First-principles data

r2SCAN shifted to the HSE06 gap run on CsZnH3 (P21/c) finished: onset of direct absorption at 1 per μm = 4.94 eV, calculated onset above band gap = 0.29 eV, onset of direct absorption at 10 per μm = 5.22 eV, direct absorption at 589 nm = 0.00 per μm, efficiency of an ideal solar cell 0.5 μm thick by direct absorption = 0.0 %
r2SCAN+rVV10 shifted to the HSE06 gap run on Tc2K4OCl10 (I4/mmm) finished: onset of direct absorption at 1 per μm = 3.45 eV, calculated onset above band gap = 0.48 eV, onset of direct absorption at 10 per μm = 3.50 eV, direct absorption at 589 nm = 0.00 per μm, efficiency of an ideal solar cell 0.5 μm thick by direct absorption = 1.5 %
r2SCAN+rVV10 shifted to the HSE06 gap run on C18H15N3O (P21) finished: onset of direct absorption at 1 per μm = 3.86 eV, calculated onset above band gap = 0.02 eV, onset of direct absorption at 10 per μm = 4.03 eV, direct absorption at 589 nm = 0.00 per μm, efficiency of an ideal solar cell 0.5 μm thick by direct absorption = 0.1 %
r2SCAN+rVV10 shifted to the HSE06 gap run on C10H14O2 (P21/c) finished: onset of direct absorption at 1 per μm = 4.43 eV, calculated onset above band gap = 0.03 eV, onset of direct absorption at 10 per μm = 4.56 eV, direct absorption at 589 nm = 0.00 per μm, efficiency of an ideal solar cell 0.5 μm thick by direct absorption = 0.0 %
r2SCAN+rVV10 shifted to the HSE06 gap run on C20H24As2Cl2O4S4 (P-1) finished: onset of direct absorption at 1 per μm = 3.31 eV, calculated onset above band gap = 0.05 eV, onset of direct absorption at 10 per μm = 3.89 eV, direct absorption at 589 nm = 0.00 per μm, efficiency of an ideal solar cell 0.5 μm thick by direct absorption = 2.0 %
r2SCAN shifted to the HSE06 gap run on Ir2Rb3H9 (P63/mmc) finished: onset of direct absorption at 1 per μm = 3.65 eV, calculated onset above band gap = 0.14 eV, onset of direct absorption at 10 per μm = 5.49 eV, direct absorption at 589 nm = 0.00 per μm, efficiency of an ideal solar cell 0.5 μm thick by direct absorption = 0.7 %
r2SCAN shifted to the HSE06 gap run on KSO2Cl (P21) finished: onset of direct absorption at 1 per μm = 4.51 eV, calculated onset above band gap = 0.09 eV, onset of direct absorption at 10 per μm = 4.51 eV, direct absorption at 589 nm = 0.00 per μm, efficiency of an ideal solar cell 0.5 μm thick by direct absorption = 0.0 %
r2SCAN shifted to the HSE06 gap run on BaGeTeO6 (P312) finished: onset of direct absorption at 1 per μm = 5.59 eV, calculated onset above band gap = 0.57 eV, onset of direct absorption at 10 per μm = 5.88 eV, direct absorption at 589 nm = 0.00 per μm, efficiency of an ideal solar cell 0.5 μm thick by direct absorption = 0.0 %